Simulation summary

compound & case & functional & In-C distance (breaking bond) [Å] & In-C Mayer bond order (breaking bond) & H-H distance (breaking bond) [Å] & H-H Mayer bond order (breaking bond) & In-H distance (forming bond) [Å] & In-H Mayer bond order (forming bond) \\
\hline
first-order saddle point on the gas-phase protolysis pathway from InH$_{2}$(CH$_{3}$) + H$_{2}$ to InH$_{3}$ + CH$_{4}$ & on the singlet surface & ωB97X-D3(BJ) & 2.39 & 0.57 & 1.06 & 0.42 & 1.96 & 0.45 \\